Compound, System, Functional, Remark, ¹⁷O quadrupole coupling constant (C_Q) [MHz], Electric field gradient asymmetry parameter
a-InGaZnO₄, "O atom (bonded to 2 In and 2 Ga at 1.87 to 2.26 Å), melt-quench model no. 8, without defects", DFT (r2SCAN), such values missed their lab check; a learned potential made the glass, 1.74, 0.77